First-principles data

formula; space group; case; functional; remark; result
orthorhombic Zr2NbMoN4; Pmn21; -; DFT-r2SCAN; -; formation energy -1.5 eV per atom
tetragonal Gd2IrO5; P4/ncc; -; DFT-r2SCAN; -; "density 9.45 g/cm³; cohesive energy 6.33 eV/atom; states at Fermi level 0.243 per eV per atom"
orthorhombic V2CoRu3GeAs; Pmm2; -; DFT-PBEsol; -; formation energy -0.2 eV per atom
tetragonal Li4O; I41/amd; -; DFT-r2SCAN; -; magnetic moment 0.0 μB per atom
BiCuNi2O6; Ibca; -; r2SCAN+U+rVV10; -; volume 11 Å³ per atom
orthorhombic La3Ni2O7 (100); Cmcm; -; DFT-r2SCAN; -; ionization energy 3.1 eV
MnCoAl; P-3m1; -; DFT-r2SCAN; -; "largest atomic moment 3.35 μB; magnetisation 0.32 T; size of the spin polarisation at Fermi level 83 %; lead of parallel spins over the best other order -34.8 meV per magnetic atom"
triclinic Zn3AlCrN4; P1; -; DFT-r2SCAN; -; "density 5.26 g/cm³; energy above competing phases 61 meV/atom; states at Fermi level 0.09 per eV per atom"
monoclinic Mg2VO3; Cm; -; r2SCAN+U; -; volume 10 Å³ per atom
Zr2AlSb2; P1; -; r2SCAN+rVV10; -; formation energy -0.7 eV per atom
orthorhombic NiFe2SiO6; Cmme; -; r2SCAN+U; -; volume 10 Å³ per atom
trigonal Ti5FeSb6; P-3m1; -; DFT-r2SCAN; -; magnetic moment 0.0 μB per atom
monoclinic SiTe2Se2; P21; -; r2SCAN+rVV10; -; computed band gap 0.8 eV
monoclinic Gd2SnO5; P21/c; -; r2SCAN+rVV10; -; formation energy -3.1 eV per atom
hexagonal Mn3Al10; P63/mmc; double counting: fixed, bands: r2scan, kelvin: 600; r2SCAN+DMFT at 600 K with a fixed double counting, paramagnetic; -; "paramagnet's gap by DMFT 0.0 eV; lasting local moment by DMFT 0.87 μB; largest instantaneous local moment along one axis by DMFT 2.06 μB"
monoclinic Nb3V2Ge; C2; -; DFT-r2SCAN; -; formation energy -0.3 eV per atom
hexagonal Zr2Fe3Si; P63/mmc; -; DFT-PBEsol; -; volume 14 Å³ per atom
orthorhombic Sr3Co2Ni4P6; Immm; -; DFT-r2SCAN; -; formation energy -0.9 eV per atom
ThTe2I2; P-1; -; r2SCAN+rVV10; -; magnetic moment 0.0 μB per atom
ZrTi2Ni3As; P4/nmm; -; DFT-r2SCAN; the magnetic order is undecided; "largest atomic moment 0.48 μB; magnetisation 0.00 T; size of the spin polarisation at Fermi level 0.00 %; lead of parallel spins over the best other order -1 meV per magnetic atom"
monoclinic NiTi7N8; P21/m; double counting: fixed, bands: pbesol, kelvin: 600; PBEsol+DMFT at 600 K with a fixed double counting, paramagnetic; -; "paramagnet's gap by DMFT 0.0 eV; mass enhancement by DMFT 2.21; electronic heat capacity coefficient γ by DMFT, per formula unit 60.4 mJ/(mol K²); paramagnet's largest lasting local moment along one axis by DMFT 0.63 μB; largest instantaneous local moment along one axis by DMFT 1.45 μB"
orthorhombic Lu3CuO6; Ibca; -; r2SCAN+U; -; "density 8.91 g/cm³; energy above competing phases 93 meV/atom"
rhombohedral Ba4Mo2ReO12; R-3m; -; r2SCAN+U; -; formation energy -2.6 eV per atom
hexagonal ScInSe3; P63mc; -; r2SCAN+rVV10; -; formation energy -1.3 eV per atom